DFT results

ReFe5Ni (R3m)
functional: r²SCAN
remark: doubtful
average volume per atom: 12.4 Å^3/atom

WCoPt$_{6}$ (Fmmm)
functional: r²SCAN
density of states N(E) averaged over approximately E$_{F}$ ± 0.2 eV: 0.577 states/eV per atom
spin polarization near the Fermi level: 0.66 %
highest spin magnetic moment among all atomic sites: 2.178 μB

Cu3Au-type PdCu$_{3}$, under uniaxial strain of -3% in the [111] direction
functional: HSE
calculated band gap E$_{g}$: 0.00 eV
expt.: unstrained PdCu3 (Fm-3m): band gap = 0 eV (a metal, no gap)

Sb2AsTe (C2/m), +4.5% shear strain between [010] and [100]
functional: r2SCAN-L
density of states N(E) averaged over approximately E$_{F}$ ± 0.4 eV: 0.568 states/eV per atom

HfZrI$_{4}$Cl$_{2}$ (C2), biaxially strained by -1% in the (001) plane
functional: r2SCAN+D3(BJ)
maximum first-shell bond length around hafnium: 2.514 Å
strain along the (001) plane normal: 0.142 %

Cs$_{4}$Tl$_{4}$Te$_{4}$SeS (P$\bar{1}$), biaxially strained by -2.25% in the (001) plane
functional: r²SCAN
calculated band gap E$_{g}$: 0.00 eV

BeSe2 (Pnnm)
functional: PET-OMAD-S (machine-learned potential)
average volume per atom: 17.2 Å^3/atom

Sc$_{2}$SeTe$_{2}$ (R$\bar{3}$m), biaxially strained by +2.4% in the (0001) plane
functional: r2SCAN+rVV10
lattice parameter along the a axis: 4.091 Å
c-axis length: 29.40 Å
crystal density: 4.958 g/cm3
average nearest-neighbour interatomic distance: 2.847 Å
distance from scandium to the closest atom in its first coordination shell: 2.834 Å
maximum first-shell bond length around scandium: 2.899 Å

Ta$_{2}$IrNi$_{8}$ (C2/m), (001)-plane biaxial strain: +1.5%, cell clamped out of plane
functional: HSE
calculated band gap E$_{g}$: 0.00 eV

Ga$_{3}$BN$_{2}$As$_{2}$ (Pm)
functional: GGA-PBEsol
formation energy from the elements: -0.17 eV per atom

Ba$_{2}$MnP$_{2}$O$_{8}$ (C2/m), biaxially strained by -0.8% in the (001) plane
functional: GGA-PBEsol
highest spin magnetic moment among all atomic sites: 4.167 μB
strain energy E$_{s}$: 0.970 meV atom⁻¹
mean biaxial stress (tension positive): -1.218 GPa

In3S4 (Cmmm), on the lattice of Sc3S4
functional: SCAN
density of states N(E) averaged over approximately E$_{F}$ ± 0.2 eV: 0.124 states/eV per atom

Na$_{2}$TiWN$_{4}$ (I$\bar{4}$)
functional: HSE
incompressibility: 74 GPa

PbNiC2O6 (R-3m)
functional: GGA-PBEsol
remark: doubtful: two programs disagree under PBEsol
calculated band gap E$_{g}$: 0.52 eV

GaAlBSb$_{3}$ (Cm)
functional: SCAN
calculated smallest direct gap: 0.497 eV

Co$_{2}$SSe$_{2}$ (R$\bar{3}$m), at the lattice parameters of Mn$_{2}$SSe$_{2}$
functional: rev-vdW-DF2
density of states N(E) averaged over approximately E$_{F}$ ± 0.2 eV: 0.656 states/eV per atom

FeCo$_{4}$Ga$_{3}$ (R$\bar{3}$m)
functional: r²SCAN
remark: doubtful: it includes the strain energy of another functional's geometry
formation energy from the elements: -0.20 eV per atom

C$_{24}$H$_{28}$N$_{2}$O$_{4}$ (C2/c), at p = 2 GPa
functional: SCAN0
calculated band gap E$_{g}$: 2.99 eV

Co2C (P-31m)
functional: MS0
remark: doubtful: it includes the strain energy of another functional's geometry
formation energy from the elements: 0.38 eV per atom
expt.: Co2C (Pnnm): formation enthalpy = 16.8 kJ/mol (298 K)

Rb2Na2Pb4SbAs3 (Cm)
functional: r²SCAN
calculated band gap E$_{g}$: 0.53 eV

SnReF$_{6}$ (R$\bar{3}$)
functional: LDA
magnetic moment: 0.38 Bohr magnetons per atom

Hf3ScBi2As2 (P3m1)
functional: HSE
calculated band gap E$_{g}$: 0.00 eV

Nb$_{5}$Ir (Cmmm)
functional: MACE-MPA-0 (machine-learned potential)
formation energy from the elements: -0.24 eV per atom

W$_{3}$MoO$_{12}$ (Pmm2), biaxially strained by +1% in the (010) plane
functional: r²SCAN
strain energy E$_{s}$: 1.715 meV atom⁻¹
mean biaxial stress (tension positive): 2.203 GPa